Computed values

GW (G0W0@PBE) run on ordered In₀.₅Al₀.₅N (space group P3m1) finished: calculated VBM–CBM gap = 1.53 eV [lab value: In0.5Al0.5N (alloy, wurtzite, P63mc): optical gap 2.56 eV (film, sputtered on sapphire, degenerate n-type 10^20-10^21 cm-3, Burstein-Moss shifted)]
HSE06 run on CdI2-type HfS₂ finished: calculated VBM–CBM gap = 1.74 eV [lab value: band gap 1.96 eV]
PBEsol run on LaBiAl₂O₆ (space group I4̄2m) finished: calculated VBM–CBM gap = 2.52 eV
HSE06@PBE run on ordered Sn₀.₅Si₀.₅O₂ (space group P2₁/c), +1.2% biaxial strain in the (001) plane finished: calculated VBM–CBM gap = 3.93 eV
HSE06@PBE run on ordered MoS₀.₅Se₁.₅ (space group P3̄m1) finished: calculated VBM–CBM gap = 0.88 eV
LDA run on SnO2 (space group P42/nmc) finished: calculated VBM–CBM gap = 1.08 eV [lab value: SnO2 (phase not stated): band gap 3.5 eV (before swift heavy ion irradiation)]
r2SCAN0 run on cubic CdS (space group F4̄3m) finished: calculated VBM–CBM gap = 3.07 eV [lab value: band gap 2.42 eV (sphalerite, 298 K)]
PBE run on half-Heusler LuNiBi (space group F4̄3m), -1% biaxial strain in the (001) plane finished: calculated VBM–CBM gap = 0.00 eV